Calculated properties

decomposition of adsorbed CHCCCO to adsorbed CHCC and adsorbed CO on the Ir(100) surface; harmonic transition-state theory on RPBE//rev-vdW-DF2; log10 of the forward rate constant in s⁻¹ (200 °C): 8.8; log10 of the forward rate constant in s⁻¹ (300 °C): 9.6; log10 of the forward rate constant in s⁻¹ (400 °C): 10.2; log10 of the backward rate constant in s⁻¹ (300 °C, per site at unit coverages): 2.5